{"formula": "C10H9Cl2N3Zn", "sg": "P-1", "xc": "r²SCAN+rVV10", "ΔEf [eV atom⁻¹]": -0.21}
{"formula": "Rb3HSe2O8", "sg": "C2/c", "xc": "r²SCAN", "ΔEf [eV atom⁻¹]": -1.38}
{"formula": "NaW7O25P2", "sg": "P1", "xc": "r²SCAN+U", "ΔEf [eV atom⁻¹]": -2.28}
{"formula": "Zn4MoV", "sg": "F-43m", "xc": "r²SCAN", "ΔEf [eV atom⁻¹]": -0.05}
{"formula": "SrFeGe3", "sg": "I4mm", "xc": "r²SCAN", "ΔEf [eV atom⁻¹]": -0.22}
{"formula": "LiCuVO4", "sg": "Imma", "xc": "r²SCAN+U", "ΔEf [eV atom⁻¹]": -1.97}
{"formula": "C11H6Fe3N2O8S2", "sg": "P-1", "xc": "r²SCAN+rVV10", "ΔEf [eV atom⁻¹]": -0.50}
{"formula": "Ga3Pt4Ba2Ge", "sg": "P-4m2", "xc": "r²SCAN", "ΔEf [eV atom⁻¹]": -0.85}
{"formula": "Sn3Cu3S8", "sg": "R-3m", "xc": "r²SCAN", "ΔEf [eV atom⁻¹]": -0.43}
{"formula": "Cr4OF11", "sg": "P1", "xc": "r²SCAN+U", "ΔEf [eV atom⁻¹]": -2.86}
{"formula": "AlZr6S2", "sg": "Pnnm", "xc": "r²SCAN", "ΔEf [eV atom⁻¹]": -0.98}
{"formula": "Fr6I2Cl3", "sg": "C2/m", "xc": "r²SCAN+rVV10", "ΔEf [eV atom⁻¹]": -1.79}
{"formula": "ZnSr3Ba", "sg": "C2/m", "xc": "r²SCAN", "ΔEf [eV atom⁻¹]": -0.04}
{"formula": "ZnHf2Sb", "sg": "P2_1/m", "xc": "r²SCAN", "ΔEf [eV atom⁻¹]": -0.42}
{"formula": "Co6HfSc5", "sg": "Cmmm", "xc": "r²SCAN", "ΔEf [eV atom⁻¹]": -0.33}
{"formula": "Ir5MoTi4", "sg": "P4/mmm", "xc": "r²SCAN", "ΔEf [eV atom⁻¹]": -0.78}